Relaxed structures from a DFT study of a Ge dangling bond (backed by three Ge) near the interface of SiO2 on Ge(001)

They can include metastable forms and reference structures, such as a clean host or a free molecule. Learned potentials proposed many of the starting structures, and made any amorphous part.

A reaction's end (Ge96H6NO71Si30, net moment 1 μB), relaxed in r2SCAN:
204
Lattice="11.3532 0 0 0 11.3532 0 -0.0758 -0.4005 28.642" pbc="T T T"
O 0.021 5.71 0.346
O 5.67 11.243 0.356
Ge 9.836 10.136 0.637
Ge 6.975 6.88 0.795
Ge 10.305 4.402 0.885
Ge 3.674 3.715 1.031
Ge 4.535 10.069 1.03
Ge 6.723 1.135 1.051
Ge 2.031 1.869 1.083
Ge 1.165 6.812 1.136
Ge 11.196 8.599 2.143
Ge 8.464 5.485 2.159
Ge 0.088 2.76 2.287
Ge 5.689 8.362 2.293
Ge 8.467 11.299 2.278
Ge 5.49 2.756 2.354
Ge 2.74 5.489 2.42
Ge 2.886 11.317 2.355
Ge 9.852 7.043 3.581
Ge 1.363 9.864 3.634
Ge 9.933 1.354 3.654
Ge 7.058 4.133 3.658
Ge 4.23 6.964 3.694
Ge 7.127 9.795 3.713
Ge 4.255 1.293 3.87
Ge 1.356 4.135 3.874
Ge 8.487 2.736 5.086
Ge 5.668 5.563 5.106
Ge 11.257 5.636 5.106
Ge 2.779 8.413 5.058
Ge 8.509 8.381 5.13
Ge 11.326 11.266 5.093
Ge 2.807 2.713 5.235
Ge 5.701 11.2 5.168
Ge 7.109 1.306 6.55
Ge 9.869 4.188 6.526
Ge 1.376 7.015 6.526
Ge 7.068 6.979 6.541
Ge 4.211 9.798 6.525
Ge 9.928 9.825 6.529
Ge 1.362 1.295 6.58
Ge 4.256 4.162 6.568
Ge 11.3 2.757 7.939
Ge 2.801 5.581 7.942
Ge 5.635 8.384 7.941
Ge 5.661 2.716 7.961
Ge 8.466 5.57 7.976
Ge 11.325 8.413 7.97
Ge 2.791 11.213 7.951
Ge 8.505 11.228 7.954
Ge 4.215 1.285 9.356
Ge 9.911 1.317 9.355
Ge 7.065 4.142 9.394
Ge 1.387 4.154 9.371
Ge 4.226 6.983 9.375
Ge 9.898 6.988 9.397
Ge 1.384 9.825 9.403
Ge 7.06 9.805 9.36
Ge 11.311 -0.082 10.79
Ge 2.789 2.694 10.772
Ge 8.485 2.696 10.774
Ge 5.627 5.55 10.792
Ge 11.317 5.554 10.804
Ge 2.815 8.4 10.787
Ge 8.465 8.405 10.812
Ge 5.615 11.201 10.766
Ge 7.059 1.246 12.153
Ge 1.37 1.307 12.248
Ge 4.227 4.09 12.184
Ge 9.911 4.086 12.201
Ge 1.426 6.976 12.196
Ge 7.028 6.987 12.23
Ge 4.208 9.809 12.243
Ge 9.892 9.871 12.218
Ge 8.458 5.505 13.545
Ge 5.67 2.642 13.568
Ge 2.802 5.486 13.585
Ge 0.017 8.459 13.569
Ge 2.798 -0.113 13.665
Ge 8.381 -0.149 13.666
Ge 11.268 2.659 13.69
Ge 5.577 8.382 13.688
Ge 9.921 6.982 14.824
Ge 4.227 1.304 15.047
Ge 7.063 4.075 14.972
Ge 9.703 1.344 15.116
Ge 1.321 4.152 15.052
Ge 4.159 6.913 15.073
Ge 6.981 9.777 15.149
Ge 1.236 10.017 15.125
Ge 0.298 6.054 16.235
Ge 3.054 3.009 16.308
Ge 5.498 5.3 16.317
Ge 8.701 8.457 16.28
Ge 8.717 3.104 16.445
Ge 5.536 -0.134 16.523
Ge 10.826 11.054 16.49
H 9.831 4.13 16.617
Ge 2.411 7.265 16.723
N 2.039 9.179 16.767
O 10.007 9.519 16.82
O 4.184 4.252 16.91
H 2.896 9.682 17.044
O 6.613 0.922 17.442
H 1.371 9.352 17.523
O 2.455 2.325 17.846
O 6.496 5.682 17.759
O 10.757 5.961 17.788
O 8.29 7.677 17.803
O 4.546 10.372 17.803
O 8.327 2.712 18.14
H 2.888 6.994 18.15
O 11.232 0.025 18.204
O 5.719 8.079 18.151
Si 6.959 7.068 18.465
Si 7.011 1.925 18.648
O 1.23 4.486 18.741
Si 5.159 9.366 18.94
O 5.823 2.951 18.991
Si 2.202 3.263 19.135
Si 0.088 5.536 19.186
O 8.918 10.568 19.348
Si 10.521 10.739 19.525
O 3.536 3.953 19.697
O 6.362 10.037 19.749
O 11.092 9.254 19.828
O 0.751 6.848 19.878
O 7.283 1.116 20.015
O 4.023 8.866 19.956
Si 5.051 3.743 20.147
O 10.365 4.84 20.142
O 7.285 6.994 20.071
Si 7.613 10.909 20.235
O 1.591 2.389 20.35
O 5.598 5.215 20.437
O 10.832 0.345 20.786
Si 0.469 8.178 20.761
Si 6.873 5.856 21.164
O 9.518 2.583 21.259
O 8.039 4.753 21.302
O 1.841 8.859 21.293
Si 9.543 4.196 21.363
Si 3.382 8.382 21.356
O 3.355 6.757 21.472
O 5.116 2.988 21.578
O 1.654 4.533 21.841
O 7.857 10.619 21.796
Si 10.432 1.416 21.924
Si 1.606 2.886 21.899
O 11.022 7.707 22.093
Si 2.644 5.682 22.471
O 0.359 2.144 22.583
O 4.177 9.08 22.579
O 10.293 4.587 22.746
O 6.457 6.361 22.656
O 2.882 2.418 22.755
Si 4.246 3.271 22.918
O 9.673 0.628 23.115
Si 8.173 0.044 23.183
O 3.845 4.83 23.163
O 7.179 1.301 23.388
O 1.733 6.585 23.459
O 4.871 0.137 23.557
Si 0.336 7.421 23.556
Si 4.339 10.006 23.906
O 8.311 5.343 24.146
Si 5.803 1.273 24.232
O 5.095 2.719 24.153
Si 9.898 5.155 24.202
Si 7.036 6.307 24.184
O 0.608 8.853 24.236
O 10.653 6.562 24.438
O 7.938 10.357 24.388
O 7.508 7.797 24.552
O 2.886 10.195 24.567
O 5.46 9.372 24.899
Si 7.059 9.228 25.14
Si 1.621 9.515 25.294
O 10.232 4.153 25.426
O 6.111 5.715 25.396
O 6.107 1.006 25.805
O 8.312 2.45 26.055
O 2.213 8.341 26.238
O 0.802 10.599 26.182
Si 9.21 3.692 26.599
H 9.666 8.01 26.598
O 7.465 9.27 26.714
Si 6.896 2.055 26.762
Si 6.535 4.978 26.803
O 6.02 3.435 26.855
O 8.167 4.916 26.933
Si 8.658 8.528 27.55
Si 2.46 8.382 27.831
Si 0.816 10.882 27.785
O 9.953 3.244 27.951
O 1.685 0.864 28.055
O 5.947 5.759 28.102
O 7.253 1.466 28.204
H 3.949 3.671 28.238
O 3.963 8.85 28.174
O 2.107 6.938 28.424
O 10.744 -0.302 28.524
O 8.112 7.374 28.518
O 1.468 9.53 28.459

A reaction's end (Ge96H6NO71Si30, net moment 1 μB), relaxed in r2SCAN:
204
Lattice="11.3532 0 0 0 11.3532 0 -0.0758 -0.4005 28.642" pbc="T T T"
O 0.003 5.72 0.35
O 5.657 11.251 0.355
Ge 9.832 10.137 0.669
Ge 6.968 6.887 0.792
Ge 10.295 4.404 0.889
Ge 3.658 3.724 1.031
Ge 4.526 10.079 1.038
Ge 6.714 1.137 1.055
Ge 2.018 1.878 1.089
Ge 1.148 6.814 1.148
Ge 8.449 5.488 2.155
Ge 11.183 8.6 2.159
Ge 0.072 2.762 2.292
Ge 5.474 2.761 2.35
Ge 5.675 8.365 2.293
Ge 8.447 11.3 2.292
Ge 2.869 -0.03 2.356
Ge 2.721 5.49 2.427
Ge 9.828 7.045 3.583
Ge 1.344 9.873 3.635
Ge 9.912 1.361 3.659
Ge 7.036 4.141 3.652
Ge 4.209 6.973 3.694
Ge 7.102 9.797 3.721
Ge 4.234 1.302 3.867
Ge 1.334 4.138 3.879
Ge 8.459 2.742 5.082
Ge 5.641 5.565 5.101
Ge 11.228 5.639 5.103
Ge 2.752 8.42 5.054
Ge 8.482 8.381 5.132
Ge 11.303 11.27 5.092
Ge 2.782 2.714 5.236
Ge 5.672 11.205 5.166
Ge 7.078 1.313 6.542
Ge 9.835 4.196 6.519
Ge 1.345 7.02 6.517
Ge 7.034 6.984 6.538
Ge 4.17 9.811 6.519
Ge 9.901 9.829 6.523
Ge 1.333 1.3 6.58
Ge 4.229 4.166 6.564
Ge 11.261 2.761 7.926
Ge 2.762 5.581 7.927
Ge 5.582 8.386 7.92
Ge 8.47 11.231 7.939
Ge 5.632 2.72 7.959
Ge 8.43 5.573 7.972
Ge 11.295 8.418 7.965
Ge 2.76 11.227 7.96
Ge 9.867 1.326 9.338
Ge 7 9.813 9.321
Ge 4.188 1.301 9.368
Ge 7.031 4.145 9.394
Ge 1.349 4.155 9.353
Ge 4.18 6.981 9.36
Ge 9.862 6.992 9.386
Ge 1.346 9.832 9.399
Ge 5.594 -0.146 10.764
Ge 11.261 -0.071 10.768
Ge 2.75 2.715 10.772
Ge 8.445 2.695 10.777
Ge 5.577 5.549 10.781
Ge 11.277 5.542 10.784
Ge 2.778 8.401 10.776
Ge 8.385 8.405 10.754
Ge 9.767 9.894 12.132
Ge 1.33 1.317 12.222
Ge 7.016 1.263 12.176
Ge 4.179 4.114 12.206
Ge 9.875 4.082 12.199
Ge 1.357 6.989 12.167
Ge 6.978 6.988 12.201
Ge 4.184 9.807 12.221
Ge 11.208 8.468 13.425
Ge 8.391 5.493 13.518
Ge 2.728 -0.14 13.609
Ge 5.595 2.629 13.59
Ge 2.766 5.55 13.602
Ge 8.367 -0.119 13.682
Ge 11.258 2.671 13.696
Ge 5.562 8.389 13.678
Ge 9.845 6.973 14.775
Ge 4.138 1.253 15.048
Ge 7.038 4.049 14.966
Ge 1.25 9.803 14.96
Ge 1.307 4.188 15.056
Ge 4.163 6.964 15.12
Ge 6.952 9.796 15.145
Ge 9.801 1.271 15.155
Ge 2.087 7.829 16.105
Ge 0.256 6.109 16.188
Ge 3.012 2.996 16.31
Ge 5.472 5.273 16.338
Ge 8.666 8.454 16.259
Ge 8.732 3.05 16.422
Ge 5.47 -0.158 16.549
Ge 10.965 10.89 16.473
H 9.81 4.121 16.602
O 4.185 4.195 16.909
O 9.983 9.469 16.857
O 6.551 0.94 17.423
O 6.473 5.634 17.784
O 10.834 6.111 17.806
O 8.234 7.655 17.77
O 2.426 2.335 17.865
N 2.168 8.604 17.949
H 2.767 9.436 17.949
O 4.556 10.355 17.899
O 8.311 2.694 18.12
O 0.019 -0.095 18.193
O 5.659 8.009 18.209
H 1.23 8.877 18.247
Si 6.938 7.026 18.472
Si 6.989 1.921 18.631
H 2.529 7.952 18.642
O 1.208 4.492 18.76
O 5.822 2.958 19.006
Si 5.222 9.345 18.994
Si 2.202 3.284 19.148
Si 0.111 5.587 19.194
O 9.004 10.634 19.334
Si 10.605 10.741 19.529
O 3.538 3.997 19.681
O 6.5 9.963 19.708
O 0.83 6.86 19.925
O 11.113 9.236 19.892
O 7.267 1.098 19.992
O 10.35 4.932 20.14
O 7.314 6.959 20.069
O 4.121 8.899 20.081
Si 5.044 3.753 20.152
Si 7.682 10.914 20.213
O 1.631 2.414 20.387
O 5.601 5.214 20.474
O 10.92 0.367 20.774
Si 0.507 8.172 20.828
O 9.589 2.608 21.214
Si 6.891 5.845 21.18
O 8.044 4.727 21.326
O 1.885 8.871 21.323
Si 9.567 4.221 21.355
Si 3.427 8.394 21.448
O 3.387 6.769 21.518
O 5.087 2.978 21.574
O 7.91 10.622 21.776
Si 10.479 1.434 21.906
Si 1.635 2.905 21.936
O 1.685 4.553 21.881
O 11.064 7.682 22.143
Si 2.682 5.689 22.518
O 0.381 2.164 22.607
O 10.311 4.605 22.745
O 6.485 6.376 22.665
O 4.179 9.065 22.701
O 2.894 2.435 22.816
Si 4.269 3.275 22.941
O 9.7 0.647 23.084
Si 8.206 0.049 23.165
O 3.886 4.837 23.196
O 7.201 1.296 23.37
O 1.783 6.594 23.515
O 4.881 0.151 23.573
Si 0.379 7.415 23.61
Si 4.351 10.038 23.99
Si 5.837 1.277 24.233
O 5.147 2.732 24.156
Si 9.923 5.157 24.211
O 8.342 5.378 24.156
Si 7.053 6.322 24.198
O 0.639 8.869 24.246
O 7.969 10.361 24.37
O 10.699 6.549 24.482
O 7.5 7.817 24.577
O 2.9 10.246 24.649
O 5.486 9.427 24.976
Si 7.09 9.259 25.163
Si 1.623 9.537 25.331
O 10.243 4.137 25.422
O 6.128 5.708 25.396
O 6.137 1 25.802
O 8.327 2.442 26.059
O 0.769 10.599 26.208
O 2.201 8.346 26.258
Si 9.223 3.686 26.601
H 9.701 8.013 26.628
O 7.525 9.317 26.725
Si 6.913 2.05 26.769
Si 6.547 4.971 26.805
O 6.033 3.428 26.858
O 8.179 4.909 26.932
Si 8.685 8.537 27.569
Si 0.8 10.888 27.811
Si 2.45 8.386 27.852
O 9.965 3.241 27.953
O 1.672 0.871 28.06
O 5.949 5.751 28.099
O 7.263 1.461 28.212
H 3.926 3.684 28.237
O 3.954 8.855 28.183
O 2.097 6.943 28.442
O 8.099 7.373 28.499
O 1.459 9.537 28.478
O 10.737 -0.293 28.563

A reaction's end (Ge96H6NO71Si30, net moment 1 μB), relaxed in r2SCAN:
204
Lattice="11.3532 0 0 0 11.3532 0 -0.0758 -0.4005 28.642" pbc="T T T"
O 11.336 5.691 0.364
O 5.641 11.208 0.357
Ge 9.82 10.101 0.654
Ge 6.928 6.863 0.792
Ge 10.272 4.375 0.893
Ge 6.704 1.105 1.025
Ge 3.643 3.691 1.036
Ge 4.506 10.039 1.038
Ge 1.999 1.846 1.09
Ge 1.138 6.789 1.139
Ge 8.435 5.474 2.153
Ge 11.175 8.571 2.157
Ge 0.056 2.734 2.296
Ge 5.47 2.726 2.338
Ge 5.651 8.332 2.31
Ge 8.433 11.268 2.278
Ge 2.708 5.464 2.423
Ge 2.856 11.293 2.357
Ge 7.027 4.112 3.646
Ge 9.822 7.019 3.585
Ge 1.335 9.841 3.638
Ge 9.898 1.324 3.656
Ge 4.19 6.937 3.707
Ge 7.092 9.77 3.719
Ge 4.231 1.27 3.862
Ge 1.325 4.11 3.878
Ge 8.457 2.718 5.084
Ge 5.641 5.537 5.106
Ge 11.226 5.614 5.111
Ge 2.747 8.397 5.07
Ge 8.48 8.36 5.133
Ge 11.3 11.245 5.096
Ge 2.783 2.688 5.232
Ge 5.668 11.179 5.173
Ge 7.076 1.287 6.547
Ge 9.837 4.165 6.526
Ge 1.34 6.995 6.53
Ge 7.038 6.957 6.539
Ge 4.176 9.781 6.532
Ge 9.9 9.803 6.528
Ge 1.339 1.273 6.579
Ge 4.23 4.136 6.566
Ge 11.278 2.74 7.933
Ge 2.784 5.57 7.935
Ge 5.606 8.365 7.937
Ge 5.643 2.703 7.971
Ge 8.438 5.551 7.979
Ge 11.297 8.4 7.982
Ge 2.77 11.206 7.968
Ge 8.48 11.214 7.95
Ge 9.882 1.307 9.346
Ge 1.368 4.145 9.349
Ge 7.027 9.791 9.344
Ge 4.202 1.277 9.373
Ge 7.043 4.128 9.407
Ge 4.207 6.961 9.377
Ge 9.864 6.967 9.4
Ge 1.362 9.809 9.409
Ge 11.285 -0.085 10.783
Ge 2.787 2.722 10.772
Ge 8.475 2.69 10.788
Ge 5.611 5.541 10.817
Ge 11.315 5.543 10.79
Ge 2.807 8.387 10.789
Ge 8.423 8.396 10.805
Ge 5.622 11.194 10.776
Ge 7.053 1.25 12.177
Ge 1.346 1.333 12.198
Ge 4.208 4.105 12.229
Ge 9.909 4.09 12.198
Ge 1.398 6.973 12.186
Ge 4.197 9.81 12.231
Ge 9.837 9.869 12.183
Ge 6.999 6.983 12.256
Ge -0.01 8.485 13.51
Ge 2.735 -0.121 13.597
Ge 5.655 2.635 13.602
Ge 2.795 5.541 13.629
Ge 8.481 5.517 13.563
Ge 8.418 -0.126 13.687
Ge 11.293 2.682 13.695
Ge 5.559 8.399 13.728
Ge 9.961 6.995 14.83
Ge 4.173 1.247 15.015
Ge 7.123 4.04 14.965
Ge 1.431 9.771 15.047
Ge 9.856 1.254 15.145
Ge 1.321 4.186 15.075
Ge 7.003 9.796 15.148
Ge 4.121 6.976 15.161
Ge 3.056 2.985 16.29
Ge 5.54 5.289 16.293
Ge 0.349 6.11 16.27
Ge 8.723 8.469 16.282
Ge 8.801 3.038 16.437
Ge 5.533 -0.125 16.521
Ge 11.078 10.889 16.465
H 9.897 4.085 16.603
O 4.297 4.137 16.823
O 10.019 9.524 16.844
Ge 2.452 7.235 16.986
O 6.568 1.047 17.343
O 6.529 5.645 17.75
H 2.678 9.612 17.674
O 2.462 2.331 17.843
O 10.73 5.93 17.772
O 8.242 7.713 17.794
O 4.632 10.387 17.837
N 2.133 8.79 17.9
H 3.038 6.249 18.005
H 1.155 9.023 18.008
O 8.345 2.713 18.128
O 0.062 -0.041 18.174
O 5.64 7.983 18.192
Si 6.946 7.04 18.469
Si 6.992 1.966 18.608
O 1.11 4.383 18.8
Si 5.233 9.352 18.948
O 5.848 3.024 18.987
Si 2.211 3.261 19.139
Si 0.034 5.519 19.19
O 9.034 10.753 19.265
Si 10.632 10.772 19.496
O 3.533 4.064 19.573
O 6.584 9.936 19.576
O 0.743 6.827 19.843
O 7.204 1.099 19.95
O 11.047 9.249 19.863
Si 5.014 3.793 20.111
O 7.324 6.942 20.064
O 4.217 8.988 20.125
Si 7.695 10.931 20.139
O 10.276 4.908 20.164
O 1.761 2.364 20.408
O 5.57 5.241 20.485
O 10.962 0.387 20.748
Si 0.503 8.168 20.725
O 9.543 2.575 21.228
Si 6.874 5.848 21.184
O 1.874 8.873 21.225
Si 9.514 4.188 21.378
O 7.99 4.696 21.361
Si 3.413 8.417 21.388
O 4.988 2.977 21.51
O 3.38 6.787 21.468
O 7.922 10.621 21.702
O 1.705 4.546 21.842
Si 10.483 1.422 21.888
Si 1.659 2.899 21.939
O 11.088 7.686 22.077
Si 2.69 5.705 22.47
O 0.374 2.182 22.574
O 6.481 6.392 22.671
O 4.093 9.058 22.711
O 10.275 4.569 22.761
O 2.873 2.461 22.898
Si 4.258 3.294 22.922
Si 8.213 0.023 23.104
O 9.715 0.607 23.057
O 3.899 4.864 23.163
O 7.21 1.272 23.315
O 4.864 0.158 23.538
O 1.782 6.589 23.478
Si 0.385 7.425 23.544
Si 4.321 10.049 23.968
O 5.197 2.751 24.095
Si 5.845 1.276 24.174
Si 9.914 5.173 24.21
O 8.329 5.382 24.182
Si 7.034 6.318 24.206
O 0.656 8.87 24.206
O 7.96 10.334 24.305
O 10.694 6.571 24.426
O 7.475 7.805 24.614
O 2.895 10.279 24.684
O 5.471 9.443 24.947
Si 7.072 9.27 25.137
Si 1.615 9.53 25.313
O 6.105 5.692 25.401
O 10.237 4.183 25.45
O 6.143 0.999 25.748
O 8.319 2.455 26.045
O 2.192 8.335 26.243
O 0.739 10.566 26.21
Si 9.206 3.698 26.603
H 9.64 7.953 26.624
Si 6.903 2.036 26.735
O 7.524 9.364 26.698
Si 6.52 4.953 26.806
O 6.014 3.406 26.854
O 8.151 4.905 26.961
Si 8.64 8.532 27.547
Si 2.434 8.357 27.835
Si 0.788 10.857 27.808
O 9.937 3.224 27.956
O 1.658 0.842 28.063
O 5.911 5.715 28.11
O 7.24 1.418 28.174
H 3.906 3.651 28.242
O 3.941 8.802 28.191
O 2.065 6.912 28.418
O 8.003 7.417 28.504
O 1.455 9.51 28.477
O 10.735 -0.322 28.582

A reaction's end (Ge96H6NO71Si30, net moment 1 μB), relaxed in r2SCAN:
204
Lattice="11.3532 0 0 0 11.3532 0 -0.0758 -0.4005 28.642" pbc="T T T"
O 11.336 5.692 0.359
O 5.641 11.214 0.363
Ge 9.817 10.112 0.644
Ge 6.935 6.865 0.798
Ge 10.269 4.377 0.884
Ge 3.645 3.69 1.041
Ge 4.506 10.044 1.044
Ge 6.691 1.113 1.05
Ge 2 1.847 1.093
Ge 1.134 6.791 1.138
Ge 8.429 5.464 2.158
Ge 11.169 8.576 2.151
Ge 0.054 2.738 2.292
Ge 5.655 8.337 2.311
Ge 8.435 11.275 2.279
Ge 5.458 2.729 2.362
Ge 2.708 5.467 2.422
Ge 2.854 11.295 2.364
Ge 9.818 7.02 3.582
Ge 1.33 9.841 3.64
Ge 9.899 1.328 3.658
Ge 7.025 4.11 3.659
Ge 4.192 6.938 3.704
Ge 7.094 9.774 3.72
Ge 4.223 1.269 3.877
Ge 1.323 4.115 3.877
Ge 8.459 2.718 5.091
Ge 5.639 5.542 5.113
Ge 11.225 5.618 5.109
Ge 2.748 8.395 5.068
Ge 8.48 8.363 5.134
Ge 11.3 11.248 5.1
Ge 2.776 2.694 5.238
Ge 5.669 11.18 5.178
Ge 9.839 4.169 6.527
Ge 1.341 6.994 6.529
Ge 7.038 6.963 6.543
Ge 4.176 9.779 6.532
Ge 9.899 9.806 6.532
Ge 1.335 1.278 6.587
Ge 7.078 1.287 6.553
Ge 4.227 4.14 6.571
Ge 11.278 2.747 7.941
Ge 2.78 5.569 7.944
Ge 5.607 8.371 7.941
Ge 5.641 2.704 7.971
Ge 8.441 5.556 7.978
Ge 11.302 8.403 7.979
Ge 2.769 11.203 7.964
Ge 8.482 11.217 7.96
Ge 4.203 1.27 9.367
Ge 9.889 1.31 9.354
Ge 1.367 4.143 9.368
Ge 7.046 4.129 9.4
Ge 4.205 6.968 9.377
Ge 9.871 6.972 9.397
Ge 1.36 9.813 9.41
Ge 7.028 9.794 9.355
Ge 11.289 -0.082 10.793
Ge 2.783 2.694 10.773
Ge 8.476 2.694 10.785
Ge 5.615 5.544 10.802
Ge 11.312 5.555 10.803
Ge 2.807 8.397 10.788
Ge 8.441 8.405 10.804
Ge 5.615 11.199 10.785
Ge 7.063 1.248 12.179
Ge 1.361 1.306 12.235
Ge 4.215 4.088 12.195
Ge 9.905 4.09 12.204
Ge 1.397 6.995 12.194
Ge 7.009 6.987 12.231
Ge 4.191 9.815 12.244
Ge 9.852 9.872 12.203
Ge 0.016 8.52 13.545
Ge 5.668 2.647 13.584
Ge 2.8 5.517 13.576
Ge 8.472 5.529 13.556
Ge 2.738 -0.144 13.666
Ge 8.422 -0.119 13.697
Ge 11.291 2.678 13.692
Ge 5.566 8.383 13.691
Ge 9.967 6.994 14.807
Ge 4.207 1.273 15.02
Ge 7.124 4.043 14.972
Ge 1.328 4.196 15.049
Ge 4.117 6.955 15.08
Ge 6.99 9.781 15.132
Ge 9.87 1.255 15.163
Ge 1.453 9.752 15.189
Ge 0.401 6.165 16.215
Ge 3.054 3.003 16.272
Ge 5.525 5.305 16.254
Ge 8.732 8.471 16.252
Ge 8.818 3.05 16.429
Ge 5.557 -0.108 16.518
Ge 11.065 10.907 16.508
H 9.891 4.124 16.589
Ge 2.336 7.743 16.629
O 4.209 4.241 16.863
O 9.966 9.566 16.852
O 6.646 1.004 17.367
O 6.449 5.713 17.747
O 10.81 5.996 17.747
O 2.439 2.337 17.819
O 8.277 7.687 17.768
O 4.634 10.457 17.851
H 3.339 5.667 17.993
O 8.369 2.741 18.132
O -0.035 -0.001 18.227
O 5.707 8.096 18.211
N 3.19 6.64 18.261
H 4.1 7.042 18.472
Si 6.968 7.078 18.453
Si 7.037 1.963 18.609
O 1.203 4.468 18.782
O 5.857 3.002 18.959
Si 5.197 9.433 18.971
Si 2.195 3.242 19.125
H 2.616 6.66 19.098
Si 0.06 5.543 19.165
O 8.951 10.665 19.327
Si 10.557 10.75 19.526
O 3.542 3.965 19.635
O 6.434 10.015 19.791
O 0.753 6.839 19.886
O 11.011 9.234 19.878
O 7.246 1.142 19.982
O 4.054 8.938 19.995
Si 5.054 3.755 20.114
O 10.306 4.883 20.112
O 7.317 6.964 20.052
Si 7.651 10.957 20.228
O 1.641 2.374 20.368
O 5.571 5.235 20.438
O 10.877 0.344 20.805
Si 0.451 8.178 20.765
O 9.546 2.583 21.23
Si 6.871 5.849 21.151
Si 9.527 4.196 21.341
O 8.005 4.712 21.306
O 1.826 8.88 21.267
O 3.348 6.798 21.444
Si 3.374 8.434 21.367
O 5.094 2.985 21.538
O 1.679 4.553 21.825
O 7.915 10.676 21.788
Si 10.46 1.427 21.921
Si 1.628 2.903 21.905
O 11.041 7.677 22.107
Si 2.667 5.705 22.455
O 0.372 2.178 22.585
O 6.466 6.374 22.64
O 4.136 9.101 22.623
O 10.281 4.597 22.722
O 2.891 2.451 22.788
Si 4.265 3.294 22.899
O 9.698 0.672 23.135
O 3.884 4.862 23.125
Si 8.203 0.075 23.189
O 7.189 1.316 23.393
O 1.771 6.593 23.466
O 4.857 0.168 23.552
Si 0.362 7.41 23.565
Si 4.327 10.044 23.933
O 5.13 2.755 24.128
O 8.322 5.377 24.142
Si 5.806 1.294 24.222
Si 9.904 5.153 24.189
Si 7.037 6.325 24.171
O 0.626 8.852 24.229
O 7.954 10.375 24.383
O 10.694 6.537 24.45
O 7.491 7.82 24.54
O 2.884 10.233 24.619
O 5.464 9.416 24.91
Si 7.064 9.253 25.135
Si 1.615 9.519 25.308
O 10.212 4.134 25.408
O 6.112 5.722 25.379
O 6.083 1.017 25.798
O 8.288 2.444 26.059
O 2.204 8.336 26.242
O 0.766 10.579 26.198
Si 9.193 3.687 26.589
H 9.635 7.953 26.616
O 7.474 9.281 26.709
Si 6.871 2.058 26.763
O 6.002 3.443 26.85
Si 6.524 4.983 26.788
O 8.156 4.916 26.925
Si 8.639 8.513 27.556
Si 2.436 8.36 27.837
Si 0.793 10.863 27.8
O 9.935 3.234 27.94
O 1.664 0.845 28.063
O 5.926 5.764 28.082
O 7.211 1.461 28.207
H 3.921 3.641 28.247
O 3.94 8.812 28.194
O 2.064 6.914 28.416
O 8.065 7.393 28.548
O 1.449 9.511 28.468
O 10.73 -0.317 28.555
